Calculated properties

In5Al2Sb7 in Cm, Cd substituting for In (site 1 of 5), 1 in 15 by DFT-LDA (remark: doubtful: it includes the strain energy of another functional's geometry) -> substitution energy 0.51 eV
Pd<sub>3</sub>La<sub>3</sub>Ge(010) slab in Imm2, #44, 6.5 Å film by hybrid DFT (HSE06) (remark: doubtful: it includes the strain energy of another functional's geometry) -> surface energy 1.03 J/m2
Nb<sub>3</sub>Si<sub>2</sub> in P4/mbm, #127, iridium at the niobium position (6-fold site), 8.33% Ir by TASK (remark: doubtful: the average over energy may be far from the value at the Fermi level itself, and can even change the other way) -> density of states within about 0.4 eV of the Fermi level 0.513 states/eV per atom
MoRh4 in I4/m, (110) surface, 12.8 Å film by DFT (r2SCAN) -> surface energy 2.69 J/m2
Pd<sub>7</sub>YSi<sub>2</sub> in I4/mmm, #139, neutral silicon vacancy, 30-atom cell by SCAN+rVV10 -> density of states within about 0.4 eV of the Fermi level 0.279 states/eV per atom
BiTi<sub>2</sub>(100) slab in I4/mmm, #139, 4.1 Å film by DFT (r2SCAN) -> density of states within about 0.2 eV of the Fermi level 1.899 states/eV per atom
magnesium germanide(10-10) slab in P-62m, #189, 12.3 Å film by DFT (PBEsol) -> surface energy 0.91 J/m2
Zn<sub>2</sub>HgCdS<sub>4</sub> in P-42m, #111, aluminum at the zinc position, 1 in 8 by hybrid DFT (HSE06) -> calculated widest gap near the Fermi level 1.888 eV, calculated gap between filled and empty levels 0.000 eV
alpha-ruthenium(III) iodide in R-3, #148, sheet, 2 layers by DFT-LDA -> density of states within about 0.2 eV of the Fermi level 1.087 states/eV per atom
Zn<sub>4</sub>HgS<sub>2</sub>Te<sub>3</sub>(010) slab in Cm, #8, 6.2 Å film by DFT-LDA -> electron affinity 3.66 eV
RhNb<sub>3</sub> in Pm-3n, #223, cobalt at the rhodium position, 1 in 8 by DFT (PBEsol) -> density of states within about 0.4 eV of the Fermi level 0.930 states/eV per atom
NbY<sub>4</sub>N<sub>5</sub>(110) slab in I4, #79, 5.3 Å film by r²SCAN+SOC -> work function 2.50 eV